Sc-Ir-Cu compound Sc2IrCu [No. 123] by r²SCAN -> formation energy from the elements -0.71 eV atom⁻¹
Hf-Au-In compound HfAuIn [No. 216] by r²SCAN shifted to the HSE06 gap -> zero-frequency electronic refractive index 4.28, electronic contribution to the dielectric constant 18.3, refractive index at a wavelength of 589 nm 5.05, photon energy hν at the 1 per micron onset of direct absorption 1.18 eV, calculated absorption onset energy minus bandgap 0.59 eV, photon energy hν at the 10 per micron onset of direct absorption 1.43 eV
CuSnSb (copper tin antimonide) [No. 156] by HSE -> calculated bandgap 0.00 eV
SrMg2InSn [I4mm] by r²SCAN -> shear elastic modulus 29.6 GPa, Young's modulus 71.8 GPa, Poisson's coefficient ν 0.21, mass density 4.40 g/cm3, inverse volume compressibility 41.4 GPa, A^U 0.11
Ba-Ag-In-Sn compound BaAgIn2Sn [No. 107] by r²SCAN -> atomic volume 28.5 Å³ per atom
KEuSiSe4 [P21/m] by r²SCAN+rVV10 -> occupation n_3p per K atom 6.0, occupied K 3p band center relative to the Fermi level -13.65 eV, occupation n_5d per Eu atom 1.6, occupation n_4f per Eu atom 6.7, occupied Eu 4f band center relative to the Fermi level -0.59 eV, occupation n_3p per Si atom 2.3
Cs2Ag2GeS4 [No. 70] by r²SCAN+rVV10 shifted to the HSE06 gap -> refractive index along the a axis at 589 nm 2.27, nb(589 nm) 2.19, nc(589 nm) 2.23
Mg-Au compound Mg3Au [No. 165] by r²SCAN -> shear elastic modulus 34.1 GPa, Young's modulus 86.8 GPa, Poisson's coefficient ν 0.27, mass density 5.63 g/cm3, inverse volume compressibility 64.2 GPa, A^U 0.12